First-principles data

* tetragonal GaInZn2Sr (No. 107): optB88-vdW average DOS within approximately ±0.2 eV of the Fermi level 0.353 states/eV per atom
* Mn2FeZn (P4/mmm): PBEsol average DOS within approximately ±0.2 eV of the Fermi level 0.792 states/eV per atom, average Fermi velocity 2.567 10⁵ m/s, near-EF spin polarization 31.89 %, largest on-site spin moment 2.232 μ_B
* hexagonal AlAgZr (No. 187), uniaxial strain ε = -0.75% along [0001]: BLYP average DOS within approximately ±0.2 eV of the Fermi level 0.743 states/eV per atom, average Fermi velocity 3.328 10⁵ m/s, energy relative to the unstrained structure 0.205 meV atom⁻¹, axial stress under uniaxial loading (tensile positive) -0.538 GPa
* Y2ZnIn3 (Cm): PBEsol average DOS within approximately ±0.2 eV of the Fermi level 0.541 states/eV per atom, G_VRH 44.43 GPa, Young's modulus E in the Hill approximation 109.5 GPa, ħω_p (directional average) 3.542 eV, ρ × λ (directional average) 20.34 10⁻¹⁶ Ω m², ν_VRH 0.233